When LiLuW2O8 (space group P2/c) is calculated with DFT (r2SCAN), the mean phonon frequency (Li) is 294 cm-1, the mean phonon frequency (Lu) is 123 cm-1, the mean phonon frequency (W) is 197 cm-1 and the mean phonon frequency (O) is 474 cm-1.

When Li7TaO6 (space group R3) is calculated with DFT (r2SCAN), the mean phonon frequency (Li) is 442 cm-1, the mean phonon frequency (Ta) is 172 cm-1 and the mean phonon frequency (O) is 425 cm-1.

When Ba3Hf2TiO9 (space group P-3m1) is calculated with DFT (r2SCAN), the mean phonon frequency (Ba) is 109 cm-1, the mean phonon frequency (Hf) is 164 cm-1, the mean phonon frequency (Ti) is 292 cm-1 and the mean phonon frequency (O) is 380 cm-1.

When KCa(NH2)3 (space group P21/c) is calculated with DFT (r2SCAN), the mean phonon frequency (K) is 101 cm-1, the mean phonon frequency (Ca) is 206 cm-1, the mean phonon frequency (N) is 406 cm-1 and the mean phonon frequency (H) is 1547 cm-1.

We ran DFT (r2SCAN) on thiospinel CoRh2S4 and found that its mean phonon frequency (Co) is 184 cm-1, its mean phonon frequency (Rh) is 193 cm-1 and its mean phonon frequency (S) is 298 cm-1.

When TbCrTeO6 (space group P-31c) is calculated with r2SCAN+U, the mean phonon frequency (Tb) is 124 cm-1, the mean phonon frequency (Cr) is 332 cm-1, the mean phonon frequency (Te) is 263 cm-1 and the mean phonon frequency (O) is 471 cm-1.

When BiTeCl (space group P63mc) is calculated with r2SCAN+rVV10, the mean phonon frequency (Bi) is 77 cm-1, the mean phonon frequency (Te) is 103 cm-1 and the mean phonon frequency (Cl) is 126 cm-1.

When Y3Ag4InS8 (space group R-3m) is calculated with r2SCAN+rVV10, the mean phonon frequency (Ag) is 54 cm-1, the mean phonon frequency (Y) is 136 cm-1, the mean phonon frequency (In) is 105 cm-1 and the mean phonon frequency (S) is 213 cm-1.